{"formula": "NbPt6Ga", "sg": "#123", "case": "neutral V_Ga, supercell size: 32 atoms, reference: pure elements", "xc": "r2SCAN+SOC", "E_f [eV]": 1.7}
{"formula": "NbNi2Sn", "sg": "#225", "case": "neutral V_Ni, supercell size: 32 atoms, reference: pure elements", "xc": "DFT-PBEsol", "E_f [eV]": 0.5}
{"formula": "Au6In2Sn", "sg": "C2/m", "case": "neutral In vacancy, 27-atom cell, from the pure elements", "xc": "hybrid DFT (HSE06)", "remark": "doubtful: it includes the strain energy of another functional's geometry", "E_f [eV]": 0.8}
{"formula": "Mg6Pd5Sn", "sg": "#12", "case": "neutral N_i, supercell size: 24 atoms, reference: pure elements", "xc": "hybrid DFT (HSE06)", "remark": "doubtful: it includes the strain energy of another functional's geometry", "E_f [eV]": 1.2}